First-principles data

The (101) surface of MoZn4In7Sn4Sb15Br [P1] was studied in r²SCAN+rVV10, where its surface energy equals 0.58 J/m².
The (131) surface plane of Ti4Ta2C5 [No. 12] was studied in the study of adsorption in HSE06+D4 (starting from r²SCAN's structures), where its adsorption energy of H by HSE06+D4 equals -1.08 eV.